Simulation summary

oxygen vacancy (V_O) in a-In2O3, sample #2 (180 atoms), Fermi level at the CBM, relative to ½O2; r2SCAN (remark: a learned potential made the glass; not checked against measurements); lowest defect formation energy over all sites, charge state +2: 0.71 eV
H_i in a-In-Si-O (In:Si = 5:1), sample #2 (155 atoms), Fermi level at the CBM, relative to ½H2; HISS (remark: a learned potential made the glass; not checked against measurements; includes a lasting rearrangement of the glass); formation energy E_f at the most favorable site for OH with two neighboring trapped electrons at charge -1: -0.67 eV
H_i in a-In-Si-O (In:Si = 14:1), sample #2 (152 atoms), Fermi level at the CBM, relative to ½H2; DD-PBE0 (remark: a learned potential made the glass; not checked against measurements); lowest defect formation energy over all sites, charge state +1: -1.17 eV; E_form at the most stable site (q = -1, hydride only for q = -1): 0.88 eV
amorphous indium gallium zinc oxide (In:Ga:Zn = 3:1:1 in atomic ratio) with interstitial hydrogen, sample #2 (168 atoms), Fermi level at the CBM, relative to ½H2; DD-PBE0 (remark: a learned potential made the glass; not checked against measurements); E_form at the most stable site (q = -1, hydride only for q = -1): 0.47 eV
V_O defect in amorphous In-Ga-Zn oxide, In/Ga/Zn = 2/1/1, sample #1 (171 atoms), Fermi level at the CBM, relative to ½O2; HISS (remark: a learned potential made the glass; not checked against measurements); lowest defect formation energy over all sites, charge state +2: 2.89 eV